Relaxed structures from a DFT study of Al on B's site next to O on N's site in BN (P63/mmc); at the measured lattice

They can include metastable forms, forms that only their symmetry keeps from distorting, and reference structures, such as a clean host or a free molecule. Many lattices were held, and may come from another functional. Learned potentials proposed many of the starting structures, and made any amorphous part.

A supercell with the defect (1 Al, 83 B, 83 N and 1 O atoms, net moment 1 μB), relaxed in HSE06:
168
Lattice="-8.764 6.5056 -6.661 -8.764 6.5056 6.661 8.764 6.5056 -6.661" pbc="T T T"
N -1.117 13.82 -12.017
O 0.234 11.451 -11.447
N -3.769 12.294 -8.351
B -6.273 9.403 -8.349
B -3.769 9.403 -8.339
B -1.268 9.403 -8.331
B 1.236 9.404 -8.32
B 3.739 9.407 -8.342
N -5.021 10.126 -8.343
N -2.518 10.126 -8.342
N -0.015 10.127 -8.334
N 2.487 10.128 -8.321
B -5.021 11.571 -8.347
B -2.518 11.572 -8.349
B -0.017 11.574 -8.333
N -6.273 12.293 -8.339
N -1.266 12.294 -8.342
B -6.274 13.739 -8.333
B -3.77 13.74 -8.346
B -1.267 13.74 -8.347
N -5.022 14.462 -8.328
N -2.518 14.462 -8.345
B -5.025 15.909 -8.309
N -6.275 16.631 -8.274
B 5.094 5.714 -5.179
N 5.123 7.18 -5.173
B 6.379 7.937 -5.181
B 3.875 7.9 -5.066
B -8.661 7.952 -5.076
N -3.635 5.011 -4.98
N -1.143 5.012 -5.001
N 1.35 5.012 -4.992
N 3.837 5.008 -5.018
B -2.387 5.737 -4.994
B 0.106 5.737 -4.997
B 2.6 5.736 -5.006
N -7.411 7.164 -4.963
N -4.896 7.179 -4.965
N -2.393 7.181 -4.993
N 0.108 7.182 -4.997
N 2.613 7.183 -5.024
B -6.151 7.898 -4.967
B -3.642 7.905 -4.987
B -1.141 7.904 -4.994
B 1.363 7.904 -5.002
N -6.15 9.345 -4.98
N -3.645 9.347 -4.999
N -1.143 9.349 -4.995
N 1.359 9.349 -4.995
N -8.642 9.386 -4.953
N 3.865 9.351 -5.017
B -9.908 10.091 -4.982
B -7.394 10.089 -4.957
B -4.897 10.067 -4.996
B -2.393 10.07 -5
B 0.109 10.071 -4.989
B 2.612 10.069 -4.993
N -9.906 11.535 -4.967
N -7.396 11.531 -4.967
N -4.896 11.513 -5.003
N -2.394 11.515 -5.004
N 0.106 11.515 -4.992
B -8.653 12.248 -4.961
B -6.142 12.24 -4.987
B -3.644 12.235 -5.008
B -1.143 12.237 -5
N -6.14 13.683 -4.98
N -3.643 13.682 -5.009
N -1.145 13.683 -5.001
B -9.903 14.42 -4.95
B -4.889 14.403 -4.987
B -2.393 14.406 -5.007
N -4.886 15.85 -4.965
N -9.895 15.878 -4.952
N -6.118 5.004 -4.884
B -7.337 5.731 -4.861
B -4.872 5.738 -4.947
N -8.651 13.695 -4.949
B -7.389 14.392 -4.941
N -7.377 15.838 -4.881
B -8.616 16.53 -4.857
B -6.125 16.566 -4.906
N -3.787 12.3 -1.755
N -2.531 14.475 -1.757
B -2.523 2.907 -1.719
B -0.014 2.898 -1.703
N -3.775 3.626 -1.69
N -1.268 3.622 -1.703
N 1.238 3.62 -1.688
B -6.275 5.069 -1.655
B -3.772 5.07 -1.669
B -1.266 5.067 -1.681
B 1.239 5.065 -1.68
N -7.527 5.79 -1.671
N -5.024 5.792 -1.656
N -2.519 5.79 -1.673
N -0.014 5.788 -1.673
B -7.528 7.237 -1.67
B -5.023 7.237 -1.663
B -2.519 7.235 -1.676
B -0.014 7.233 -1.671
N -8.779 7.957 -1.68
N -6.276 7.958 -1.667
N -3.771 7.958 -1.675
N -1.267 7.955 -1.679
N 1.238 7.954 -1.662
B -11.284 9.402 -1.674
B -8.78 9.402 -1.675
B -6.277 9.404 -1.677
B -3.772 9.404 -1.695
B -1.262 9.402 -1.666
N -12.535 10.125 -1.657
N -10.031 10.125 -1.669
N -7.528 10.126 -1.673
N -5.025 10.127 -1.698
N -2.521 10.128 -1.702
B -12.534 11.571 -1.658
B -10.032 11.57 -1.662
B -7.531 11.571 -1.673
B -5.034 11.572 -1.717
B -2.547 11.572 -1.705
N -13.783 12.295 -1.655
N -11.282 12.294 -1.657
N -8.781 12.294 -1.661
N -6.281 12.296 -1.692
B -13.785 13.74 -1.667
B -11.283 13.739 -1.66
B -8.781 13.74 -1.658
B -6.279 13.741 -1.684
B -3.781 13.747 -1.738
B -1.28 13.765 -1.71
N -15.036 14.465 -1.684
N -12.533 14.463 -1.664
N -10.031 14.463 -1.66
N -7.529 14.464 -1.663
N -5.03 14.467 -1.705
B 1.232 9.402 -1.629
N -0.017 10.113 -1.593
B -15.04 11.576 -1.629
N -1.306 12.318 -1.575
B -0.011 11.571 -1.371
Al -1.008 12.162 0.659
N -2.497 11.433 1.312
N -2.402 2.872 1.645
B -2.44 10.058 1.595
B -3.652 3.58 1.666
N -6.156 5.009 1.684
N -3.651 5.025 1.693
B -7.407 5.731 1.683
B -4.908 5.734 1.696
B -2.396 5.747 1.697
N -7.41 7.177 1.68
N -4.911 7.175 1.708
N -2.393 7.192 1.705
B -8.658 7.901 1.667
B -6.161 7.901 1.694
B -3.661 7.894 1.721
N -11.156 9.346 1.656
N -8.661 9.347 1.662
N -6.166 9.345 1.685
N -3.673 9.326 1.718
B -12.399 10.071 1.675
B -9.906 10.072 1.657
B -7.412 10.072 1.672
B -4.917 10.068 1.679
B -7.522 7.231 4.988
N -8.78 7.959 4.952
N -7.516 5.797 5.063
